transition-state theory on HSE06-D3(BJ)//r2SCAN+rVV10 (no better than guessing on published processes) run on bare Si(100), with buckled dimers (p(2×2)) versus amorphous Si2N2O with 1.7 NH2, 3.4 OH and 3.4 NH per nm², initial uptake of AsH3 with no inhibitor, precursor partial pressure 10 Pa (remark: r2SCAN+rVV10 missed its lab check on sticking probabilities; first steps on ideal surfaces, not a film's selectivity; one patch of a glass that a learned potential made; the limits are for a further step that takes 1 s or no time; the slab has a lower form; this approach missed its lab check on selectivity) finished: lower limit of log₁₀[r_uptake(bare Si)/r_uptake(Si2N2O)] at 500 °C = 12.4, lower limit of log₁₀[r_uptake(bare Si)/r_uptake(Si2N2O)] at 600 °C = 9.6, upper bound on log₁₀[r_uptake(bare Si)/r_uptake(Si2N2O)] at T = 500 °C = 14.6, upper bound on log₁₀[r_uptake(bare Si)/r_uptake(Si2N2O)] at T = 600 °C = 14.5